Computed values

- HfAgZn [P$\bar{6}$2m]: HSE06 average DOS within approximately ±0.4 eV of the Fermi level 0.471 states/eV per atom